Calculated properties

According to rev-vdW-DF2, the band of the antisymmetric N-C stretch of CH3 bonded to N (mixed with the rock of CH3 bonded to N; the lower in wavenumber of 2 such; one mode per cell) at the reacting site after the step O-HfCl3* + Me2NNH2 → O-HfCl2(NHNMe2)* + HCl (earlier: HfCl4 binds at O-H and loses Cl as HCl) on (101)-oriented alpha-cristobalite SiO₂ with 4.9 Q3 Si-OH surface sites per nm² (in-plane cell area of 1.6 nm²) (remark: such values missed their lab check in r2SCAN+rVV10; the product may have lower forms) has a harmonic wavenumber of 984 cm-1.